crystal; symmetry; functional; result
Rh4ZnGe2; P4/mmm; r2SCAN; "electron occupation of the 4d subshell per rhodium atom 8.5; centroid of the occupied Rh 4d PDOS (EF = 0) -2.54 eV; electron occupation of the 3d subshell per zinc atom 9.9; centroid of the occupied Zn 3d PDOS (EF = 0) -7.51 eV; electron occupation of the 4s subshell per germanium atom 1.4; centroid of the occupied Ge 4s PDOS (EF = 0) -9.73 eV"
CsK2NpO4; C2/m; r2SCAN+U; "electron occupation of the 5p subshell per cesium atom 5.9; cesium 5p band centre (filled states only, valence band top at zero) -8.88 eV; electron occupation of the 3p subshell per potassium atom 5.9; potassium 3p band centre (filled states only, valence band top at zero) -13.92 eV; electron occupation of the 6d subshell per neptunium atom 1.6; neptunium 6d band centre (filled states only, valence band top at zero) -3.52 eV"
BaAgPuO5; C2/c; r2SCAN+U; "electron occupation of the 4d subshell per silver atom 9.7; silver 4d band centre (filled states only, valence band top at zero) -2.00 eV; electron occupation of the 5p subshell per barium atom 5.9; barium 5p band centre (filled states only, valence band top at zero) -10.97 eV; electron occupation of the 6d subshell per plutonium atom 1.7; plutonium 6d band centre (filled states only, valence band top at zero) -3.90 eV"
In3PtLa3Ge2; #189; r2SCAN; "electron occupation of the 5s subshell per indium atom 1.1; centroid of the occupied In 5s PDOS (EF = 0) -5.94 eV; electron occupation of the 5p subshell per indium atom 1.9; centroid of the occupied In 5p PDOS (EF = 0) -3.13 eV; electron occupation of the 4s subshell per germanium atom 1.3; centroid of the occupied Ge 4s PDOS (EF = 0) -8.50 eV"
BaAuGa2; Cmcm; r2SCAN; "electron occupation of the 4p subshell per gallium atom 2.5; centroid of the occupied Ga 4p PDOS (EF = 0) -2.72 eV"
Cs2AgCmBr6; #225; r2SCAN+rVV10; "electron occupation of the 5p subshell per cesium atom 6.0; cesium 5p band centre (filled states only, valence band top at zero) -7.53 eV; electron occupation of the 4d subshell per silver atom 9.9; silver 4d band centre (filled states only, valence band top at zero) -2.15 eV; Cm 6d orbital occupancy per atom 1.9; Cm 5f orbital occupancy per atom 7.2"
Ga5Mo; #167; r2SCAN; "electron occupation of the 4d subshell per molybdenum atom 5.6; centroid of the occupied Mo 4d PDOS (EF = 0) -2.46 eV; electron occupation of the 4s subshell per gallium atom 1.0; centroid of the occupied Ga 4s PDOS (EF = 0) -6.58 eV; electron occupation of the 4p subshell per gallium atom 1.9; centroid of the occupied Ga 4p PDOS (EF = 0) -4.78 eV"
LaScSb; I4/mmm; r2SCAN+rVV10; "electron occupation of the 5d subshell per lanthanum atom 2.3; centroid of the occupied La 5d PDOS (EF = 0) -2.01 eV; electron occupation of the 4f subshell per lanthanum atom 0.1; centroid of the occupied La 4f PDOS (EF = 0) -1.68 eV; electron occupation of the 3d subshell per scandium atom 1.9; centroid of the occupied Sc 3d PDOS (EF = 0) -1.30 eV"
Li2LaInO4; I-42m; r2SCAN; "electron occupation of the 5p subshell per indium atom 0.8; indium 5p band centre (filled states only, valence band top at zero) -2.19 eV; electron occupation of the 2p subshell per oxygen atom 5.0; oxygen 2p band centre (filled states only, valence band top at zero) -1.22 eV"
PuCuRbTe2Se; #11; r2SCAN+rVV10; "electron occupation of the 4p subshell per rubidium atom 6.0; centroid of the occupied Rb 4p PDOS (EF = 0) -11.30 eV; electron occupation of the 3d subshell per copper atom 9.8; centroid of the occupied Cu 3d PDOS (EF = 0) -2.39 eV; electron occupation of the 6d subshell per plutonium atom 2.3; electron occupation of the 5f subshell per plutonium atom 5.2"
In3ZrY12; #123; r2SCAN; "electron occupation of the 5p subshell per indium atom 2.6; centroid of the occupied In 5p PDOS (EF = 0) -1.64 eV"
ThAg3I2Br6; #12; r2SCAN+rVV10; "electron occupation of the 4d subshell per silver atom 9.8; centroid of the occupied Ag 4d PDOS (EF = 0) -3.03 eV; electron occupation of the 6d subshell per thorium atom 2.1; electron occupation of the 5f subshell per thorium atom 0.6; centroid of the occupied Th 5f PDOS (EF = 0) -1.97 eV; electron occupation of the 5p subshell per iodine atom 5.3"
SiS2; #5; r2SCAN+rVV10; "electron occupation of the 3p subshell per silicon atom 2.2; electron occupation of the 3p subshell per sulfur atom 4.6; sulfur 3p band centre (filled states only, valence band top at zero) -2.67 eV"
ZrO(SeO4); C2/c; r2SCAN; "electron occupation of the 4d subshell per zirconium atom 1.7; zirconium 4d band centre (filled states only, valence band top at zero) -3.35 eV; electron occupation of the 4p subshell per selenium atom 1.4; selenium 4p band centre (filled states only, valence band top at zero) -6.90 eV; electron occupation of the 2p subshell per oxygen atom 4.9; oxygen 2p band centre (filled states only, valence band top at zero) -3.15 eV"
AgIrS2; P21/m; r2SCAN; "electron occupation of the 4d subshell per silver atom 9.8; silver 4d band centre (filled states only, valence band top at zero) -3.93 eV; electron occupation of the 5d subshell per iridium atom 7.6; iridium 5d band centre (filled states only, valence band top at zero) -2.64 eV; electron occupation of the 3p subshell per sulfur atom 4.5; sulfur 3p band centre (filled states only, valence band top at zero) -4.19 eV"
SnInPt; #216; r2SCAN; "electron occupation of the 5d subshell per platinum atom 9.0; centroid of the occupied Pt 5d PDOS (EF = 0) -3.73 eV; electron occupation of the 5s subshell per indium atom 1.2; centroid of the occupied In 5s PDOS (EF = 0) -5.99 eV; electron occupation of the 5p subshell per indium atom 1.9; centroid of the occupied In 5p PDOS (EF = 0) -4.03 eV"
C16H17ClN2O4; #2; r2SCAN+rVV10; "electron occupation of the 2p subshell per nitrogen atom 3.1; nitrogen 2p band centre (filled states only, valence band top at zero) -4.84 eV; electron occupation of the 3p subshell per chlorine atom 5.1; chlorine 3p band centre (filled states only, valence band top at zero) -3.18 eV"
In3Ca2Ge2; #65; r2SCAN; "electron occupation of the 5s subshell per indium atom 1.3; centroid of the occupied In 5s PDOS (EF = 0) -4.89 eV; electron occupation of the 5p subshell per indium atom 2.0; centroid of the occupied In 5p PDOS (EF = 0) -2.95 eV; electron occupation of the 4s subshell per germanium atom 1.5; centroid of the occupied Ge 4s PDOS (EF = 0) -8.75 eV"
YbGdSe3; #63; r2SCAN+rVV10; "electron occupation of the 5d subshell per gadolinium atom 1.8; electron occupation of the 4f subshell per gadolinium atom 7.1; centroid of the occupied Gd 4f PDOS (EF = 0) -4.79 eV; electron occupation of the 5d subshell per ytterbium atom 1.9; electron occupation of the 4f subshell per ytterbium atom 13.4; centroid of the occupied Yb 4f PDOS (EF = 0) -1.38 eV"
Ga2RhMg3Y3; #189; r2SCAN; "electron occupation of the 4p subshell per gallium atom 3.0; centroid of the occupied Ga 4p PDOS (EF = 0) -1.43 eV"
MnCoGa2; P4/mmm; r2SCAN; "electron occupation of the 4p subshell per gallium atom 2.5; centroid of the occupied Ga 4p PDOS (EF = 0) -4.26 eV"
CdAl2SiO6; C2/c; r2SCAN; "electron occupation of the 2p subshell per oxygen atom 5.2; oxygen 2p band centre (filled states only, valence band top at zero) -2.77 eV"
Li2Pd(OH)6·2H2O; #14; r2SCAN+rVV10; "electron occupation of the 4d subshell per palladium atom 7.9; palladium 4d band centre (filled states only, valence band top at zero) -3.18 eV; electron occupation of the 2p subshell per oxygen atom 5.0; oxygen 2p band centre (filled states only, valence band top at zero) -3.14 eV; electron occupation of the 1s subshell per hydrogen atom 0.3; hydrogen 1s band centre (filled states only, valence band top at zero) -6.23 eV"
ZnIr2HfLa; #119; r2SCAN; "electron occupation of the 5d subshell per lanthanum atom 2.1; centroid of the occupied La 5d PDOS (EF = 0) -2.88 eV; electron occupation of the 4f subshell per lanthanum atom 0.2; centroid of the occupied La 4f PDOS (EF = 0) -2.18 eV; electron occupation of the 5d subshell per hafnium atom 3.0; centroid of the occupied Hf 5d PDOS (EF = 0) -2.74 eV"